rev-vdW-DF2 gives the formation of CHCHCHCHCH(ad) from an adsorbed Cp ligand on (111)-oriented platinum a transition-state C–C bond length for the bond being broken of 2.06 Å, a magnitude of the imaginary vibrational wavenumber at the saddle point, slab kept rigid of 521 1/cm, a net Bader charge on the adsorbate in the activated complex of 0.02 e and a ΔZPE‡ (forward) of -0.08 eV. binary-encounter-Bethe (BEB) theory on Hartree-Fock orbitals with an ωB97M-V threshold gives gaseous ScCl2(NMe2) (name: dichloro(dimethylamido)scandium) (remark: not checked against measurements) a total EI cross section (10 eV) of 0.174 Å², a total EI cross section (12 eV) of 0.486 Å², a total EI cross section (15 eV) of 2.31 Å², a total EI cross section (20 eV) of 6.26 Å², a total EI cross section (30 eV) of 11.6 Å² and a total EI cross section (50 eV) of 16.0 Å². r²SCAN+rVV10 predicts that the band of the antisymmetric Si-O stretch of O bonded to two Si (one mode per cell) at the reacting site before the step O-H* + O-SiH3* → (O)2SiH2* + H2 (earlier: SiH3(NiPr2) binds at O-H and loses NiPr2 as HNiPr2) on amorphous SiO₂ with 4.1 OH/nm² (A_cell = 1.5 nm²) (remark: not checked against measurements; one small patch, and a learned potential made the glass) has an infrared intensity I⊥ (per cell, field perpendicular to the surface plane) of 28 km/mol. LDA on r²SCAN+rVV10 geometries predicts that a free-standing (101) slab of tetragonal (P42/nmc) ZrO₂ with 6 cation layers (bare slab with 2 Sc replacing surface-layer Zr and 1 oxygen vacancy per 45 Å² in-plane cell, indices in the 3.6 × 3.6 × 5.2 Å basis) (remark: not checked against measurements) has a scandium dissolution energy (bixbyite Sc₂O₃ in, monoclinic ZrO₂ out) of 0.072 eV per Sc and a change in vacuum-level offset upon doping (face nearer the dopants minus far face) of -0.21 eV. r2SCAN gives an In atom (bonded to 6 O; to 5 O without the defect; 2.98 Å from the defect) at interstitial H (charge -1; as a hydroxyl; nearest metals Zn at 2.3 Å, Zn at 2.4 Å, Ga at 2.6 Å, Zn at 2.6 Å and In at 3.0 Å) in a-In–Ga–Zn–O with cation ratio In:Ga:Zn = 1:3:6 (remark: such values missed their lab check, which had only other elements; a learned potential made the glass; metals trap two of the electrons, and in HSE06 such forms are almost never as stable as charge +1; includes a lasting rearrangement of the glass; the sign means little, as η is near 1) a C_Q(¹¹⁵In) of 258 MHz and an asymmetry parameter η of the electric field gradient tensor of 0.99. r²SCAN+rVV10//rev-vdW-DF2 predicts that the reaction Rh(CH2CHCHCH2)(Cp)* → Rh(CH2CHCHCH2)* + (Cp)* on Rh(111) precovered with 5.7 NH per nm² (lateral cell area: 1.57 nm²) (remark: the same calculation in rev-vdW-DF2 missed its lab check on clean surfaces' barriers; an adsorbate's ring lies on the surface, and has nearly left its metal; an adsorbed state may be short-lived; the slab's lower magnetic state isn't used) has an ETS − EIS, with the adsorbed reactant as initial state of 0.10 eV. r2SCAN gives F trapped at a vacancy of N in Nb4N3 in I4/mmm (the lowest of the inequivalent N sites, F next to 6 Nb, including the vacancy's formation, F taken from F2 gas, removed N referred to the pure element) (remark: not checked against measurements) a solution energy without ZPE correction of 0.35 eV and an E_sol (with ZPE) of 0.37 eV. r2SCAN gives interstitial Zn at the full screw dislocation core in silicon (Si) in Fd3̄m, #227 (Burgers vector 1/2⟨110⟩, line along ⟨110⟩, core structure: glide set, reconstructed with a double period, one defect per 15.4 Å of line) a d_min(Zn–X) in bulk, X = any neighboring atom, charge state +1 of 2.46 Å, a Löwdin partial charge of Zn in the bulk for the +1 charge state of 1.24 e and a Hirshfeld-projected atomic moment of zinc in the bulk for defect charge +1 of 0.15 Bohr magnetons. DD-PBE0 on HSE06 geometries gives Al on Hf's site next to W on Hf's site in HfZrO4 in Pc (polar orthorhombic phase, Hf and Zr in alternate (001) planes, charge 0, spin 1/2, about C1 symmetry, nucleus: W with 7 O at 1.89 to 2.29 Å, part of the defect and with the most spin) (remark: transition-metal guests' couplings missed their lab check; much of the isotropic part may be the PAW potential's error; the PAW potential made test molecules' isotropic parts too large; the orbital term is left out, and may be large; the isotropic part lacks core polarization) a ¹⁸³W Fermi contact coupling a_iso of -195 MHz. transition-state theory with Eckart tunneling on ωB97M-V//ωB97X-D3(BJ) predicts that the reaction Ti(CH₃)Cl₃(g) + SiH₂Cl₂(g) → Ti(SiHCl₂)Cl₃(g) + CH₄(g) (remark: not checked against measurements) has a base-10 logarithm of the high-pressure-limit probability of reaction per collision at 100 °C of -22.0, a base-10 logarithm of the high-pressure-limit probability of reaction per collision at 200 °C of -18.7, a base-10 logarithm of the high-pressure-limit probability of reaction per collision at 300 °C of -16.5 and a base-10 logarithm of the high-pressure-limit probability of reaction per collision at 400 °C of -14.9. LDA gives Sc,V-codoped polar orthorhombic HfO₂ (Pca2₁) with 9.38% Sc and 9.38% V on the cation sites (stress-free, Hf₂₆Sc₃V₃O₆₄ SQS supercell, one configuration) (remark: not checked against measurements) a lattice constant a of 5.184 Å, a unit-cell parameter b of 4.943 Å and a lattice parameter c of 4.978 Å. rev-vdW-DF2//r²SCAN+rVV10 gives the reaction La* + 3 Cl* + 3 NH3(g) → La vacancy + La(NH2)3(g) + 3 HCl(g) at a top La atom (originally bonded to 8 Cl) on (101̄0) LaCl₃ (A = 1.96 nm² per surface cell) (remark: r2SCAN+rVV10 missed its lab check on which materials etch) a ΔE_overall per atom removed of 8.84 eV. r²SCAN+rVV10 gives a 3-layer stack of α-In2Se3-type Ga2Se3 (fourfold side down) in AbBcA BaAcB AbBcA stacking (stacking notation starts at the bottom, capitals mark anions) a unit-cell parameter frozen at the single-layer value of 3.776 Å. harmonic transition-state theory on r²SCAN+rVV10//rev-vdW-DF2 gives the reaction Ir(cod)(Cp)* → Ir(cod)* + (Cp)* on Ir(211) precovered with 7.7 NH per nm² (1.82 nm² cell, cod: 1,5-cyclooctadiene) (remark: the same calculation in rev-vdW-DF2 missed its lab check on clean surfaces' barriers; an adsorbate's ring lies on the surface, and has nearly left its metal; a lower path may have been missed; DFT didn't follow the whole path; may be too fast, as any rise to the separated fragments isn't counted) a base-10 logarithm of the forward reaction rate constant in s⁻¹ at 200 °C of -9.7, a base-10 logarithm of the forward reaction rate constant in s⁻¹ at 300 °C of -5.6 and a base-10 logarithm of the forward reaction rate constant in s⁻¹ at 400 °C of -2.6. G0W0@ωB97X-D3(BJ)//ωB97X-D3(BJ) gives gaseous Cu(NH2)(acac) (name: (acetylacetonato)(amido)copper) (remark: not checked against measurements) a negative of the energy of occupied level 1 relative to vacuum, counted from the highest, degenerate levels grouped of 8.7 eV, a negative of the energy of occupied level 2 relative to vacuum, counted from the highest, degenerate levels grouped of 8.8 eV, a negative of the energy of occupied level 3 relative to vacuum, counted from the highest, degenerate levels grouped of 8.8 eV, a negative of the energy of occupied level 4 relative to vacuum, counted from the highest, degenerate levels grouped of 10.0 eV, a negative of the energy of occupied level 5 relative to vacuum, counted from the highest, degenerate levels grouped of 10.0 eV and a negative of the energy of occupied level 6 relative to vacuum, counted from the highest, degenerate levels grouped of 10.3 eV. r²SCAN ΔSCF on r²SCAN+rVV10 geometries gives a C atom (bonded to O and 2 C; one of 2 alike) of intact adsorbed 2,2,6,6-tetramethyl-3,5-heptanedione (enol) on hydroxylated m-HfO₂(1̄11) with terminal and bridging OH coverages of 2.3 and 2.3 nm⁻² (coverage = 0.57/nm2) (remark: its lab check passed, but had no case like this; at best metastable, as a reacted form is lower; less sure, as electrons probably drifted into a level that the hole pulls down) a C 1s binding energy (referenced to the vacuum level of the adsorbate-free surface, calibrated to one measured line) of 292.46 eV. HSE06 on r²SCAN geometries predicts that an O atom (bonded to 1 In, 2 Ga and 1 Zn; 3.14 Å from the defect) at an O vacancy with one H 2.3 Å away (charge -1; as H on metal; the missing O was bonded to 2 In and 2 Ga; the metals nearest to the vacant site are In at 1.8 Å, Ga at 2.2 Å, In at 2.4 Å, Ga at 2.4 Å and In at 2.8 Å) in a-In–Ga–Zn–O with cation ratio In:Ga:Zn = 3:2:1 (remark: such values missed their lab check; a learned potential made the glass; metals trap two of the electrons, and in HSE06 such forms are almost never as stable as charge +1) has an electric quadrupole coupling constant C_Q of the O-17 nucleus of 3.29 MHz. rev-vdW-DF2 gives an ordered monolayer of the phosphonic acid C8H19O3P (R-PO(OH)2 → RPO3H* + H*, R = octyl, H* on a surface anion) on unfunctionalized GaN(101̄0) (packing density 4.06 molecules/nm², 2 per supercell) (remark: not checked against measurements; protons moved, so the layer isn't quite the equation's product) an energy change per molecule on reaction of the gas with the uncoated surface (negative if energy is released) of -4.84 eV and a reaction energy per unit area relative to the uncoated surface and gas-phase molecules (negative = favorable) of -19.6 eV/nm². DD-RSH-CAM gives an Au_Sr center in cubic strontium titanate in Pm3̄m, #221 (remark: spin-orbit coupling matters here, and is left out; less sure for a partly filled d or f shell; this method missed its lab check) an ε(+/−) − Ev of 2.09 eV and an Ec − ε(+/−) of 2.17 eV. ωB97X-D3(BJ) predicts that the gas-phase ligand-exchange TS for MoHF₅ + SiH₄ → MoH₂F₄ + SiH₃F (reaction path with spin multiplicity 1) has an imaginary frequency magnitude of 259 1/cm, a molybdenum–silicon interatomic distance for the additional bond joining the reactants of 3.00 Å, a Mo-Si Mayer bond order (extra bond between the reactants) of 0.23 and a Hirshfeld fragment charge (first reactant) of -0.05 e. r2SCAN predicts that the (N_As + V_As) complex in zincblende gallium arsenide in F4̄3m, #216 (total magnetization (μB): 0 for q = +1, 1 for q = 0) (remark: one charge is never the lowest (negative U)) has a configuration coordinate displacement ΔQ for the +1/0 transition of 4.85 amu^½ Å and a ΔR_max between charge states +1 and 0 of 0.52 Å. ωB97X-D3(BJ) predicts that gaseous MoF5(NiPr2)⁻ (doublet, anion of: (diisopropylamido)pentafluoromolybdenum) has a Mo Hirshfeld charge of 0.85 e, a lowest Hirshfeld partial charge on any F atom of -0.38 e, a maximum F partial atomic charge (Hirshfeld) of -0.29 e, a Hirshfeld charge on the diisopropylamide ligand of -0.29 e, an integrated spin density on the Mo atom (Hirshfeld partitioning) of 0.84 and a minimum stockholder (Hirshfeld) spin population at an individual F atom of 0.02. collision-limit rate theory on PBE0-D3(BJ)//ωB97X-D3(BJ) gives the gas-phase protolysis Rh(acac)(cod) + (CH3)3CNH2 → Rh((CH3)3CNH)(cod) + Hacac (Hacac: acetylacetone (enol), acac: acetylacetonate, cod: 1,5-cyclooctadiene) (remark: the same calculation in ωB97M-V missed its lab check on rates; no saddle was found, and the real rate may be far lower) a log10 rate constant (upper bound, cm3 molecule-1 s-1, 100 °C, high-P limit) of -29.0, a log10 rate constant (upper bound, cm3 molecule-1 s-1, 200 °C, high-P limit) of -24.7, a log10 rate constant (upper bound, cm3 molecule-1 s-1, 300 °C, high-P limit) of -21.9 and a log10 rate constant (upper bound, cm3 molecule-1 s-1, 400 °C, high-P limit) of -20.0. HSE06 predicts that S on N's site next to Zr on Al's site in wurtzite AlN in P63mc (charge +1, spin 1/2, about Cs symmetry, nucleus: N with 3 Al at 1.85 to 1.87 Å and 1 Zr at 2.13 Å, 2.13 Å from the atom with the most spin) has a smallest-magnitude principal value of the ¹⁴N hyperfine tensor of -3.04 MHz, a nitrogen-14 hyperfine interaction tensor eigenvalue with the middle absolute value of -3.21 MHz, a ¹⁴N HFC tensor principal value of greatest magnitude of 3.66 MHz and a core spin-polarisation contribution to the ¹⁴N Fermi contact term of -1.44 MHz.